rev-vdW-DF2 run on loss of one H atom from adsorbed CH3C(O)NCH to the Ru(10-15) surface, leaving CH3C(O)NC* and H* finished: breaking C-H bond distance at the TS = 1.52 Å, abs(ν_imag) at the TS, rigid slab = 837 1/cm, net Bader charge of the adsorbate at the transition state = -0.89 e, ZPE difference between transition state and initial state = -0.13 eV